1. adsorbed BH2 on Mo(110) with preadsorbed (CH3)3CN at 2.9 per nm², slab cell with a surface area of 1.75 nm²: rev-vdW-DF2 (remark: this method missed its lab check on clean surfaces; the clean surface's cell may differ in width) change in adsorption energy from the clean surface (positive if weaker) 0.09 eV
2. H2 adsorbed on Rh(111) precovered with 7.9 O per nm², 1.01 nm² cell: RPBE//rev-vdW-DF2 (remark: the same calculation in rev-vdW-DF2 missed its lab check on clean surfaces; it may split as it lands; it binds differently on the clean surface) change in adsorption energy from the clean surface (positive if weaker) 0.24 eV
3. Ru(CH2C(CH)CH2) adsorbed on Ru(0001) precovered with 11.8 O per nm², 1.02 nm² cell: RPBE//rev-vdW-DF2 (remark: the same calculation in rev-vdW-DF2 missed its lab check on clean surfaces; it binds differently on the clean surface) change in adsorption energy from the clean surface (positive if weaker) 2.20 eV
4. Al(CH3)3 on Cp-covered NiAl(110) (mixed Al/Ni termination, initially 3.7 Cp ligands per nm²), slab cell with a surface area of 1.64 nm²: r²SCAN+rVV10//rev-vdW-DF2 (remark: the same calculation in rev-vdW-DF2 missed its lab check on clean surfaces; it may split as it lands; the clean surface's cell may differ in width; it binds differently on the clean surface) change in adsorption energy from the clean surface (positive if weaker) 0.33 eV
5. adsorbed N2H4 on the iridium (111) surface already bearing 1.2 methylcyclopentadienyl groups per square nanometer, slab cell with a surface area of 1.61 nm²: r²SCAN+rVV10//rev-vdW-DF2 (remark: the same calculation in rev-vdW-DF2 missed its lab check on clean surfaces; the clean surface's cell may differ in width) change in adsorption energy from the clean surface (positive if weaker) 0.36 eV
6. Cu(acac)2 adsorbed on Al-terminated θ-CuAl2(001) precovered with 10.9 O per nm², 1.83 nm² cell, acac: acetylacetonate: optB88-vdW//rev-vdW-DF2 (remark: the same calculation in rev-vdW-DF2 missed its lab check on clean surfaces; the surface itself rearranges; the layer rearranges into a lower form than its reference; an adsorbed state may be short-lived; it may split as it lands; a bond is so stretched that an adsorbate may be little more than its pieces; it binds differently on the clean surface) change in adsorption energy from the clean surface (positive if weaker) 0.03 eV
7. MoF6 on the Si-terminated tetragonal MoSi2(112) surface at an initial F coverage of 9.7 atoms/nm², slab cell with a surface area of 1.24 nm²: optB88-vdW//rev-vdW-DF2 (remark: the same calculation in rev-vdW-DF2 missed its lab check on clean surfaces; the surface itself rearranges; the layer rearranges into a higher form than its reference, and a lower one may exist; an adsorbed state may be short-lived; a ligand has nearly left the adsorbed molecule; may include a further rebuilding of the surface) change in adsorption energy from the clean surface (positive if weaker) 1.57 eV